Calculated properties

crystal & symmetry & system & theory & remark & result \\
\hline
L12 TiCo3 & Pm-3m & - & HSE06 & doubtful & calculated VBM–CBM gap 0.00 eV \\
YRu2Zn2C & P4/mmm & - & SevenNet-0 (machine-learned potential) & - & lowest zone-centre optic mode frequency (negative when imaginary) 89.44 cm-1 \\
YInCu$_2$O$_4$ & No. 164 & superlattice with 1/1 periodicity & PET-OMAD-S+D3(BJ) (machine-learned potential) & - & isotropic shear modulus μ (Hill approximation) 31.41 GPa; E$_{VRH}$ 87.19 GPa; maximum zone-centre phonon frequency ω$_{max}$ of the modelled cell 736.3 cm-1; Voigt-Reuss-Hill Poisson ratio ν$_{VRH}$ 0.388; longitudinal wave velocity of the polycrystalline aggregate 5.435 km s⁻¹; polycrystalline shear wave velocity 2.325 km s⁻¹ \\
Zr$_3$TaC$_2$N$_2$ & No. 166 & (0001) biaxial strain, ε = -1.5% & r2SCAN & - & lattice strain Δd/d$_0$ of the (0001) planes 1.051 % \\
Ta2MoLi & P4/mmm & on the lattice of Ta2MoZn & PBEsol & - & phonon-limited basal-plane resistivity at room temperature 22.36 μΩ cm; phonon contribution to the c-axis resistivity at room temperature 27.95 μΩ cm; electron-phonon coupling strength λ 0.719; electron mean free path at room temperature 4.405 nm \\
Zr$_2$N & No. 141 & (001) biaxial strain, ε = +4.5% & PET-OMat-S (machine-learned potential) & without LO-TO splitting & highest optical phonon frequency at Γ 541 cm-1 \\
Ga$_4$Al$_2$N$_3$As$_3$ & No. 115 & - & LAK & - & electronic DOS in a window of about ±0.4 eV centered on the Fermi energy 0.101 states/eV per atom \\
Ti2Zn2Sn & Cmmm & - & PBEsol & - & resistivity ρ at 300 K 46.7 μΩ cm \\
CaPbO$_2$S & No. 99 & - & MACE-MPA-0 (machine-learned potential) & - & incompressibility 54 GPa \\
La$_4$S$_2$TeSeH$_4$ & No. 12 & (010) biaxial strain, ε = -1.5% & PBEsol & - & static ε$_r$ 14.9 \\
Ge$_5$Si$_2$C & No. 156 & - & HISS & - & lowest zone-centre optic mode frequency (negative when imaginary) 67.78 cm-1 \\
Ti3MoSi2Ge2 & Pmm2 & - & SCAN+rVV10 & - & mean atomic volume 15.2 Å³/atom \\
Ti$_3$MgC & No. 221 & using the Ti$_3$AlC cell parameters & LDA & - & lowest zone-centre optic mode frequency (negative when imaginary) 223.1 cm-1 \\
Sn$_3$PtS$_6$Se$_2$ & No. 156 & - & rVV10 & doubtful: the gap is so narrow that the bands may be crossed or inverted & calculated smallest direct gap 0.902 eV \\
Ti$_2$NiAl$_8$ & No. 123 & using the Zr$_2$NiAl$_8$ cell parameters & r²SCAN+SOC & - & electronic DOS in a window of about ±0.4 eV centered on the Fermi energy 0.476 states/eV per atom \\
CaMgZnAl & F-43m & - & PBEsol & - & electronic DOS in a window of about ±0.2 eV centered on the Fermi energy 0.307 states/eV per atom; mean Fermi velocity ⟨v$_F$⟩ 9.200 10⁵ m/s; isotropic shear modulus μ (Hill approximation) 28.45 GPa; E$_{VRH}$ 70.82 GPa; elastic constant C$_{11}$ 65.03 GPa; elastic constant C$_{12}$ 36.76 GPa \\